Computed values

PBEsol run on In3Al2Sb3As2 (Cm), +2% isotropic strain within the (001) plane finished: E(ε) − E(0) = 6.169 meV/atom, avg. in-plane stress (+ = tension) = 1.646 GPa
OFR2 run on iron manganese titanium oxide FeMn2TiO6 (R3) finished: magnetic moment per atom = 0.6 μ_B/atom
vdW-DF-C09 run on AgIn3As2S2 (P-4m2) finished: V/N = 27 A^3/atom
HSE06 run on LaTaN2O (Fmmm), -0.75% isotropic strain within the (001) plane finished: a-axis lattice constant = 7.827 Å, cell length b = 7.942 Å, cell length c = 8.279 Å, ρ = 9.392 g/cc, average nearest-neighbour interatomic distance = 2.134 Å, shortest Ta–neighbor distance in the first coordination shell = 2.020 Å
PBEsol run on Ru5RhPt2 (P3m1), +0.75% uniaxial strain along [11-20] finished: theoretical energy band gap = 0.0 eV
PBEsol run on magnesium cadmium zinc oxide MgCdZn2O4 (R3m), +2% strain applied along the [0001] axis finished: V/N = 13 A^3/atom
OFR2 run on InGaAsSb (P4/mmm) finished: ΔEf = 0.0 eV atom⁻¹
vdW-DF-cx run on KBrF2 (R-3m) finished: directionally averaged hole effective mass (harmonic mean) = 2.445 m_0, C11 = 23.59 GPa, C12 = 12.09 GPa, C13 = 16.47 GPa, C33 = 33.92 GPa
PET-MAD-S 1.6 (machine-learned potential) run on hafnium titanium bismuth arsenide Hf3TiBi2As2 (P-3m1), P-3m1-type order, 0% pairs of dissimilar atoms finished: ΔEf = -0.7 eV atom⁻¹
PBEsol run on potassium cadmium fluoride KCd2F5 (Immm) finished: V/N = 15 A^3/atom
HSE06+D3 run on C2H8N2 (P21/c), under 4 GPa finished: electron effective mass m* = 0.58 m_0
HSE06 run on Nb4W5Ta (P4/mmm) finished: theoretical energy band gap = 0.0 eV
PBEsol run on cobalt platinum silicide CoPt7Si2 (I4/mmm) finished: ΔEf = -0.4 eV atom⁻¹
GW (G0W0 from HSE06) run on Rb2CaSe2O8 (R-3m) finished: theoretical direct gap Eg,dir = 7.711 eV
GFN1-xTB (tight binding) run on Ge13SiC2 (Cm) finished: theoretical energy band gap = 0.0 eV
MS-B86bl run on intermetallic Al3Cu4 (I4/mmm) finished: ΔEf = -0.2 eV atom⁻¹
r2SCAN run on copper mercury aluminum telluride CuHgAlTe3 (Cm) finished: ΔEf = -0.3 eV atom⁻¹
MVS run on Sc3YN2 (P63/mmc) finished: near-Fermi-level density of states (DOS, window half-width ≈ 0.4 eV) = 0.702 states/eV per atom
HSE06 run on K2ZrTaO6 (Fm-3m), +1.5% biaxial strain in the (001) plane finished: theoretical energy band gap = 0.0 eV
PBEsol run on thallium selenide Tl2Se (P-3m1) finished: near-Fermi-level density of states (DOS, window half-width ≈ 0.2 eV) = 0.076 states/eV per atom, polycrystalline shear modulus in the Voigt-Reuss-Hill approximation = 10.10 GPa, VRH Young's modulus = 26.23 GPa, C11 = 41.68 GPa, C12 = 11.16 GPa, C13 = 19.22 GPa
PET-OMAD-S (machine-learned potential) run on In3Sc2N5 (C2/m), +3% uniaxial strain along [001] finished: V/N = 12 A^3/atom
r2SCAN run on AlGaNAs (Pmm2), Pmm2 order with 22% unlike pairs finished: near-Fermi-level density of states (DOS, window half-width ≈ 0.4 eV) = 0.126 states/eV per atom, ΔE relative to the Pmm2 ordered structure (44% unlike pairs) = 2.235 meV/atom
HSE06 run on Zr3GeO8 (I-42m), shear strain of +2.4% between the [001] and [110] directions finished: theoretical direct gap Eg,dir = 5.981 eV, E(ε) − E(0) = 0.516 meV/atom, shearing stress = 0.642 GPa
PET-OMat-S (machine-learned potential) run on strontium cobalt platinum oxide Sr3CoPtO6 (R-3c) finished: polycrystalline shear modulus in the Voigt-Reuss-Hill approximation = 58.01 GPa, VRH Young's modulus = 147.9 GPa, Poisson's ratio νH in the Hill approximation = 0.275, aggregate compressional wave velocity VP = 5.309 km/s, transverse acoustic velocity vT in polycrystalline form = 2.958 km/s, Debye temperature ΘD from the average sound velocity = 407.3 K
PBEsol run on intermetallic La2Ir3CuIn4 (P-4m2) (remark: without LO-TO splitting) finished: highest optical phonon frequency at Γ = 208 cm⁻¹
r²SCAN+rVV10 run on nickel tantalum bromide NiTa2Br12 (P-1) finished: magnetic moment per atom = 0.1 μ_B/atom
MACE-MPA-0 (machine-learned potential) run on In2SnGeTe4 (P-1), ordered, space group P-1 finished: polycrystalline shear modulus in the Voigt-Reuss-Hill approximation = 17.46 GPa, VRH Young's modulus = 45.64 GPa, highest Γ-point phonon frequency of the simulation cell = 121.9 cm⁻¹, energy relative to the ordered P2/m structure = -0.255 meV/atom, Poisson's ratio νH in the Hill approximation = 0.307, aggregate compressional wave velocity VP = 3.143 km/s
PBEsol run on intermetallic YCuZnIn2 (I4mm) finished: near-Fermi-level density of states (DOS, window half-width ≈ 0.2 eV) = 0.419 states/eV per atom
HSE12 run on SrNi2O6 (P-31m), on the lattice of SrPt2O6 finished: magnetic moment per atom = 0.2 μ_B/atom
PBEsol run on intermetallic LaAuGa6 (P4/mmm), -3% isotropic strain within the (001) plane finished: near-Fermi-level density of states (DOS, window half-width ≈ 0.2 eV) = 0.260 states/eV per atom, E(ε) − E(0) = 13.14 meV/atom, avg. in-plane stress (+ = tension) = -3.439 GPa
PBEsol run on magnesium zinc telluride MgZn3Te4 (P3m1) finished: ΔEf = -0.5 eV atom⁻¹
rev-vdW-DF2 run on vanadium tin platinum sulfide VSn2Pt2S10 (P-3m1), constrained to the VSn2Pt2Se10 lattice finished: average nearest-neighbour interatomic distance = 2.525 Å, average S-site bond length (3 nearest neighbors) = 2.526 Å